Calculated properties

O vacancy with added H near the amorphous ZrO$_{2}$/amorphous Al$_{2}$O$_{3}$ interface, depth in a-Al$_{2}$O$_{3}$ = 0.1 Å, relative to interface 1 by DFT (r2SCAN) (remark: one site in one model; includes a wider rearrangement of the stack; a lower structure may be missing; the passivant doesn't stay bonded at the defect; its depth differs with its charge; not checked against measurements) -> ΔE of the passivation reaction with H$_{2}$ molecules as reference, E$_{F}$ = midgap of a-ZrO$_{2}$ (ΔE < 0 exothermic) -0.54 eV